Task: estimate the r2SCAN+rVV10 result for an F atom (bonded to Ti; one of 2 alike) of intact adsorbed TiF4 on clean C54-TiSi2(001) slab (adsorbed at an areal density of 0.64/nm²) (remark: the thin slab distorts; the surface is metastable, as it has a lower form).
Answer: r(F-Ti) 1.80 Å and height z (z = 0 at the top heavy atom of the adsorbate-free surface) 3.0 Å